near-interface oxygen vacancy in a-Al2O3/a-SiO2, 6.1 Å into the amorphous SiO2 from interface 1, total charge 0, reaction: among the atoms of Si-Si + H2, a step that breaks H-H and forms Si-H and Si-H | RPBE + transition-state theory with a kT/h prefactor (remark: one path at one site in one model; a more direct path may be much lower; may include a change elsewhere in the stack; not checked against measurements) | log10 of the zero-point-corrected forward rate per second (at 125 °C): -3.0 | log10 of the zero-point-corrected forward rate per second (at 400 °C): 3.7 | log10 of the zero-point-corrected reverse rate per second (at 125 °C): -33.4 | log10 of the zero-point-corrected reverse rate per second (at 400 °C): -14.2
Lu-doped InGaZnO4 (R3m, 6.25% of Zn sites, 7.7×10²⁰ cm⁻³), Ga and Zn on separate crystal planes, periodically arranged neutral dopants, cell fixed to the undoped r2SCAN one, spin-orbit interaction omitted | r2SCAN (remark: the same calculation in HSE06 missed its lab check) | calculated change in the band gap (undoped host with as many electrons in jellium): -0.001 eV | rise of the absorption edge (undoped host with as many electrons in jellium): 1.007 eV | optical effective mass (undoped host with as many electrons in jellium): 0.390 m_e | unscreened plasma energy (undoped host with as many electrons in jellium): 1.65 eV
ordered Hf0.5Zr0.5O2 (Pc), nitrogen dopant on an oxygen site (NO), polar orthorhombic phase, Hf and Zr in alternate (001) planes, charge +3, on the O site with 2 Zr at 2.04 to 2.16 Å and 1 Hf at 2.13 Å, atom: N with 2 O at 1.45 to 1.46 Å, 1 Zr at 2.18 Å and 2 Hf at 2.19 to 2.78 Å, part of the defect | HSE06 ΔSCF on r2SCAN geometries (remark: such values missed their lab check) | core-level N 1s binding-energy shift (relative to N on O's site at charge -1): 6.40 eV
the gas-phase reaction HfF4(OH2) → HfF4 + H2O | ωB97M-V//PBE0-D3(BJ) (remark: not checked against measurements) | bond dissociation enthalpy at 298 K: 73.5 kJ/mol | Gibbs energy of reaction at 298 K and 1 bar: 38 kJ/mol | Gibbs energy of reaction at 500 K and 1 bar: 14 kJ/mol | Gibbs energy of reaction at 700 K and 1 bar: -9 kJ/mol
amorphous In-Ga-Zn-O (In:Ga:Zn = 10:1:1), O atom (bonded to 3 In and 1 Zn; 3.42 Å from the defect) at an O vacancy (charge +2; the missing O was bonded to 3 In; nearest metals In at 2.4 Å, In at 2.6 Å, In at 2.9 Å, In at 2.9 Å and Zn at 3.2 Å) | HSE06 on r2SCAN geometries (remark: such values missed their lab check; a learned potential made the glass) | quadrupole coupling C_Q of ¹⁷O: -2.37 MHz
interstitial H in amorphous In-Ga-O with an In/Ga atomic ratio of 3/1 | r2SCAN (remark: a learned potential made the glass; not checked against measurements; some of its traps are shallow in r2SCAN, and may ionise in a larger cell) | standard deviation over sites of the energy as a hydroxyl beside two trapped electrons less that as a hydride (charge -1): 0.60 eV
Mo(110) (clean surface), methoxytrimethylsilane adsorbed, slab cell with a surface area of 1.12 nm² | optB88-vdW//r2SCAN+rVV10 (remark: not checked against measurements) | molecular adsorption energy (negative if bound): -0.91 eV
MgCp2 adsorbed on Ge(100)-(2×1), with one H on each dimer atom, coverage 0.78 per nm², intact | RPBE-D3//r2SCAN+rVV10 (remark: not checked against measurements) | adsorption energy (negative if bound): -0.49 eV